Simulation summary

formula; system; theory; remark; shortest Ti-Si bond distance [angstrom]; longest Ti–Si bond [angstrom]; d(Ti–Br_ads) [angstrom]
pristine C54 TiSi2(001); "surface Ti atom (bonded to 8 Si, and to Br of the adsorbate; level with the adsorbate-free surface's top heavy atom) beside intact adsorbed HBr, adsorption density 0.64 nm⁻²"; r2SCAN+rVV10; "the thin slab distorts; the surface is metastable, as it has a lower form; at best metastable, as a reacted form is lower"; 2.55; 2.88; 2.76